monoclinic hafnium oxide, Mg at the Hf position, charge state -2
functional: DFT-r2SCAN
nearest-neighbor Mg–O distance: 2.02 Å
spring constant for stretching between magnesium and the closest oxygen atom: 3.4 eV/Å²
interatomic distance r_Mg–O (2nd nearest O): 2.07 Å
k_stretch(Mg–O) for the 2nd closest O atom to Mg: 1.9 eV/Å²
Mg–O distance (3rd nearest O atom): 2.14 Å
spring constant for stretching between magnesium and the 3rd closest oxygen atom: 0.6 eV/Å²

β-gallium oxide, Mg at the Ga position, defect with net charge -1 on a six-coordinate (octahedral) Ga site
functional: DFT-PBEsol
nearest-neighbor Mg–O distance: 2.00 Å
spring constant for stretching between magnesium and the closest oxygen atom: 4.6 eV/Å²
magnesium–oxygen separation for the 2nd to 3rd closest neighbouring oxygen atoms: 2.03 Å
bond-stretching force constant between magnesium and each of its 2nd to 3rd closest oxygen atoms: 3.9 eV/Å²
d(Mg–O) for the 4th nearest O atom: 2.08 Å
bond-stretching force constant k between Mg and its 4th closest O atom: 2.5 eV/Å²